Computed values

## cesium tetrachlorogallate in P-42_1c, No. 114
GGA-PBE results
net moment: 0.00 μB per atom

## TlAuO in I-4m2, No. 119
r²SCAN+rVV10 results
volume: 20.6 Å³ per atom